Computed values

crystal & system & functional & remark & result \\
\hline
adlayer of N(CH$_{3}$)$_{2}$ on the Si-terminated (111) surface of CoSi$_{2}$ & supercell area of 1.12 nm² & rev-vdW-DF2 & not checked against measurements; the surface itself rearranges; the thin slab's top layer has slid & mean formation energy per adsorbate (6.3 per nm², against CH4(g), NH3(g) and H2(g)) 1.87 eV \\
180° domain wall on the (010) plane of Pca2_1 Hf$_{0.5}$Zr$_{0.5}$O$_{2}$ & with the tetragonal pattern reversed and the polar layers in register, which is locally Pbca, cations ordered in planes that alternate along c, at +2% biaxial strain across the polar axis & GGA-PBEsol & not checked against measurements & wall energy 18.3 mJ/m²; barrier for the whole wall to move one step (with oxygen crossing the cation plane) 225.8 mJ/m²; change in polarization across the wall (with oxygen crossing the cation plane) 139.7 μC/cm² \\
gas-phase protolysis MoO2Br2 + (CH3)3CNH2 → MoO2((CH3)3CNH)Br + HBr & - & r2SCAN-D4//ωB97X-D3(BJ) & the same calculation in ωB97M-V missed its lab check on activation energies & activation enthalpy at 298 K (from separated reactants, singlet path) 24.6 kJ/mol \\
H/Si(100)-(2×1) at one H per dimer atom & reaction Si-H* + HfCl4 → Si-HfCl3* + HCl, 1.18 nm² supercell, gas pressure 10 Pa & transition-state theory on r2SCAN+rVV10 & this method missed its lab check on sticking probabilities; with estimated vibrations & log10 of the prefactor of the reaction from the adsorbed state in s⁻¹ (250 °C) 12.0; log10 of the rate constant of the reaction from the adsorbed state in s⁻¹ (250 °C) -4.2 \\
α-quartz SiO$_{2}$(0001) (9.7 geminal silanols per nm²) with adsorbed CH$_{3}$ & molecular adsorption, coverage 0.70 nm⁻² & rev-vdW-DF2//r2SCAN+rVV10 & the same calculation in r2SCAN+rVV10 missed its lab check & adsorption energy (negative if bound) -0.15 eV \\
a-In-Zn-O (cation ratio In:Zn = 2:1) & O atom (bonded to 4 In; 3.50 Å from the defect) at an O vacancy (charge +2; the missing O was bonded to 4 In; nearest metals In at 2.0 Å, In at 2.1 Å, In at 2.3 Å, In at 2.6 Å and In at 3.4 Å) & HSE06 on r2SCAN geometries & such values missed their lab check; a learned potential made the glass & quadrupole coupling C_Q of ¹⁷O 1.30 MHz \\
amorphous HfO$_{2}$ surface bearing 6.7 OH groups per nm² & reaction O-[C4H12NSi]* + HfI4 → O-HfI3* + [C4H12NSi]I at a full inhibitor layer of bis(dimethylamino)dimethylsilane (bound by SiMe2(NMe2)2 + H* → SiC4H12N* + C2H7N; 1.7 per nm²), 1.19 nm² supercell, gas pressure 10 Pa & transition-state theory on r2SCAN+rVV10 & not checked against measurements; an unconfirmed saddle; one patch of a glass that a learned potential made; with estimated vibrations & log10 of the prefactor of the reaction from the adsorbed state in s⁻¹ (250 °C) 11.4; log10 of the rate constant of the reaction from the adsorbed state in s⁻¹ (250 °C) -6.5 \\
loss of one H atom from adsorbed CH$_{3}$C(C)OH to the Ir(111) surface, leaving CH$_{3}$C(C)O* and H* & - & r2SCAN+rVV10//rev-vdW-DF2 & the same calculation in rev-vdW-DF2 missed its lab check & activation barrier from the adsorbed reactant 0.49 eV \\
monoclinic Ga$_{2}$O$_{3}$ & C$_\text{O}$, charge +1, spin 1/2, on the O site with 3 Ga at a mean 1.87 Å, about Cs symmetry, nucleus: Ga with 5 O at 1.90 to 2.07 Å, 2.99 Å from the atom with the most spin & HSE06 & this charge is never the stable one & quadrupole coupling eQVzz/h of ⁶⁹Ga 24.4 MHz; field-gradient asymmetry η 0.44; net spin on the atom (in its Voronoi cell) 0.005 electrons; net s spin on the atom (in its PAW sphere) 0.002 electrons; net p spin on the atom (in its PAW sphere) 0.002 electrons; net d spin on the atom (in its PAW sphere) 0.001 electrons \\
exit-channel complex of the gas-phase WCl$_{5}$ + AlI$_{3}$ → WCl$_{4}$I + AlClI$_{2}$ ligand exchange & doublet spin state & ωB97M-V//ωB97X-D3(BJ) & not checked against measurements; strong spin-orbit coupling is left out & enthalpy at 298 K relative to the separated reactants -113.2 kJ/mol \\
a-Ga-Zn-O (cation ratio Ga:Zn = 1:1) & Zn atom (neighbours O at 1.91 and 1.92 Å; nearest metal Ga at 2.66 Å; 2.25 Å from the defect) with the most spin in its sphere at an O vacancy holding one H (charge 0; as H on metal; the missing O was bonded to 2 Ga and 2 Zn; nearest metals Zn at 1.9 Å, Ga at 2.1 Å, Ga at 2.1 Å, Zn at 2.3 Å and Zn at 3.2 Å) & r²SCAN & a learned potential made the glass; this form is never the stable one in HSE06 & net s spin on the atom (in its PAW sphere) 0.093 electrons; net p spin on the atom (in its PAW sphere) 0.073 electrons; net d spin on the atom (in its PAW sphere) 0.007 electrons \\
gas-phase dissociative ionization e⁻ + AlCl(OtBu) → Al(OtBu)⁺ + Cl + 2 e⁻ & - & CCSD(T)//ωB97X-D3(BJ) & not checked against measurements & thermochemical threshold energy at 0 K 11.47 eV \\
P42/nmc tetragonal HfO$_{2}$ containing 12.5% scandium and 12.5% tantalum on the metal sites & σ = 0, single SQS configuration, Hf$_{24}$Sc$_{4}$Ta$_{4}$O$_{64}$ & HSE06 & not checked against measurements; the tetragonal cell is distorted, and is tetragonal only on average & shortest edge of the pseudocubic cell 5.053 Å; middle edge of the pseudocubic cell 5.059 Å; longest edge of the pseudocubic cell 5.214 Å \\
wurtzite Al$_{0.67}$Sc$_{0.33}$N containing 2.08 at.% indium relative to total cations & no applied stress, one quasirandom Al$_{31}$Sc$_{16}$InN$_{48}$ supercell, single-domain homogeneous reversal by way of the h-BN-type structure & r2SCAN+rVV10 & - & mean travel of the anions relative to the cations 1.063 Å; effective charge of an anion over its travel -3.02 e \\
O vacancy in amorphous In–Ga–Zn–O with a cation ratio In:Ga:Zn of 2:3:1 & structure 5, 174 atoms per cell & r²SCAN & a learned potential made the glass; not checked against measurements & long-range migration barrier from the deepest site (charge +2) 1.37 eV \\
bare amorphous InGaZnO4 & surface In atom (bonded to 4 O, and to O of the adsorbate; 1.1 Å below the adsorbate-free surface's top heavy atom) beside reacted acetic acid (split into C2H3O2 (on In and Zn) and H (on O)), coverage 0.86 per nm² & HSE06 ΔSCF on r2SCAN+rVV10 geometries & its lab check passed, but had no case like this; one small patch, and a learned potential made the glass; its calibration, in a metal, may not carry over; other products may be lower & core-level In 3d5/2 binding energy (from the vacuum level of the adsorbate-free surface, calibrated to one measured line) 450.96 eV \\
Si0.5Ge0.5(100), with OH on each dimer's Si and H on its Ge, on alternate sides of the row, after replacing 2.4 OH per nm² by Cl & reaction OH(surface) + HCl(g) → Cl(surface) + H2O(g), 1.23 nm² cell & RPBE//r2SCAN+rVV10 & r2SCAN+rVV10 missed its lab check on metals; one random arrangement of the alloy & mean reaction energy (from zero up to this coverage) -0.25 eV; mean reaction energy (from 1.6 per nm² up to this coverage) -0.26 eV \\
gas-phase reaction GeMe3(OiPr) → GeMe3(OH) + propene & - & ωB97M(2)//PBE0-D3(BJ) & not checked against measurements & activation enthalpy at 298 K (one step) 259.9 kJ/mol \\
interstitial H near the interface of Al2O3 on As-terminated In0.5Ga0.5As(001) & 1.3 Å into the In0.5Ga0.5As from interface 2, the lower As-terminated (001) face of In0.5Ga0.5As against Al2O3, bonded to 1 As at charge +1, bonded to 1 As at charge -1 & TASK & one site in one model; one charge is only metastable; a charge may be bound only by the small cell; the same calculation in HSE06 missed its lab check & transition level above valence band of In0.5Ga0.5As (+1/0) 1.00 eV \\
sapphire (Al$_{2}$O$_{3}$) & C$_\text{O}$-N$_\text{O}$ pair, charge -1, atom: Al with 4 O at 1.82 to 2.29 Å, 1 N at 1.83 Å and 1 C at 1.94 Å, 1.8 Å from the defect & PBEsol ΔSCF on r2SCAN geometries & such values missed their lab check, which had only other elements & core-level Al 2p binding-energy shift (relative to the perfect crystal) -1.73 eV \\
gas-phase dissociation SnMe2Cl2⁻ → SnMe2Cl + Cl⁻ & - & ωB97M-V//ωB97X-D3(BJ) & not checked against measurements & dissociation energy at 0 K 1.61 eV \\
oxygen vacancy in TiN(001)/m-HfO$_{2}$(010)/TiN(001) stack with 3.7 extra O atoms per nm² & distance to the outermost electrode plane 4.7 Å, interface 1, in HfO$_{2}$ (monoclinic), coordination 3 Hf, sheet density 9.4×10¹³ cm⁻² & LAK & one site in one model & number of Bader electrons that the electrode gains from the defect 1.10 \\
pristine Ru(0001) & C atom (bonded to 3 H and C) of intact adsorbed Pt(MeCp)Me3, 0.99 nm⁻² coverage & r2SCAN on r2SCAN+rVV10 geometries & partly dissociated, with a bond stretched by over 18%; at best metastable, as a reacted form is lower & Bader charge of C (ground state) 0.07 e; Bader charge of C (with the core hole, counting its charge) -1.12 e; adsorbate's gain of Bader electrons with the core hole (which overstates the charge transfer) 0.63 \\
H loss from cyclic C(CHCH$_{3}$)CCHCHCH* to cyclic C(CCH$_{3}$)CCHCHCH* and adsorbed H on Si-terminated NiSi$_{2}$(111) & - & optB88-vdW//rev-vdW-DF2 & the same calculation in rev-vdW-DF2 missed its lab check & activation barrier from the adsorbed reactant 1.23 eV \\